When p-type conduction in CuC3N3H4Br (P-1) is calculated with HSE06 with spin–orbit coupling (remark: The holes are so heavy that they may hop rather than move in bands, which the calculation assumes), the Seebeck coefficient α for a doping density of 1e+18/cm³ at 600 K is 770 uV/K, the Seebeck coefficient α for a doping density of 1e+19/cm³ at 600 K is 571 uV/K, the Seebeck coefficient α for a doping density of 1e+20/cm³ at 600 K is 372 uV/K and the Seebeck coefficient α for a doping density of 1e+21/cm³ at 600 K is 170 uV/K. We ran r2SCAN with spin–orbit coupling on negative charge carriers (e⁻) in Bi3AsS6 (Cmc2_1) (remark: The undoped crystal's own electrons and holes change the coefficient by 10 μV/K or more up to 10¹⁸ per cm³ at 900 K, and the second set's often at heavier doping and lower temperature too. Those values hang on the gap, and on giving electrons and holes the same relaxation time. r2SCAN usually makes a gap too narrow. HSE06 gives these bands a gap of 1.38 eV) and found that its Seebeck coefficient α for a doping density of 1e+18/cm³ at 600 K is -688 uV/K, its Seebeck coefficient α for a doping density of 1e+19/cm³ at 600 K is -490 uV/K, its Seebeck coefficient α for a doping density of 1e+20/cm³ at 600 K is -291 uV/K and its Seebeck coefficient α for a doping density of 1e+21/cm³ at 600 K is -93 uV/K.